{"formula": "SiO2 (amorphous, F coverage 4.1 nm⁻²)", "case": "etch step (*O)3SiF + CF4(g) → (*O)2SiF2 + *OCF3 (CF4 breaking the Si-O back bond), fourfold-coordinated Si, initially 1.56 Å from F and 1.61/1.62/1.64 Å from its O neighbors, 1.64 Å bond dissociates, 1.45 nm² simulation cell", "xc": "transition-state theory on HSE06-D3(BJ)//r²SCAN+rVV10", "remark": "r2SCAN+rVV10 missed its lab check on barriers; one patch of a glass that a learned potential made; one site of one small amorphous model; the surface is metastable, as it has a lower form", "log10 of the rate of crossing the barrier in s⁻¹ (from the gas at 1 Torr, per free site, 25 °C)": -56.6, "log10 of the rate of crossing the barrier in s⁻¹ (from the gas at 1 Torr, per free site, 250 °C)": -31.4, "log10 of the rate of crossing the barrier in s⁻¹ (from the gas at 1 Torr, per free site, 600 °C)": -17.8, "log10 of the rate constant of crossing the barrier in s⁻¹ (from the adsorbed state, 25 °C)": -49.7, "log10 of the rate constant of crossing the barrier in s⁻¹ (from the adsorbed state, 250 °C)": -23.3}
{"formula": "Si(100)-(2×1), with one Br on each dimer atom", "case": "etch step (*Si)2SiBr2 + H2O(g) → (*Si)SiBr2(OH) + *SiH (H2O breaking the Si-Si back bond; once the site has reacted with 1 Br2), 1.18 nm² cell", "xc": "transition-state theory on HSE06-D3(BJ)//r²SCAN+rVV10", "remark": "r2SCAN+rVV10 missed its lab check on barriers; includes the strain of a crowded layer; one ligand starts as a bridge to another atom; other bonds change too", "log10 of the rate of crossing the barrier in s⁻¹ (from the gas at 1 Torr, per free site, 25 °C)": -6.0, "log10 of the rate of crossing the barrier in s⁻¹ (from the gas at 1 Torr, per free site, 250 °C)": -3.0, "log10 of the rate of crossing the barrier in s⁻¹ (from the gas at 1 Torr, per free site, 600 °C)": -1.3, "log10 of the rate constant of crossing the barrier in s⁻¹ (from the adsorbed state, 25 °C)": 0.6, "log10 of the rate constant of crossing the barrier in s⁻¹ (from the adsorbed state, 250 °C)": 4.6}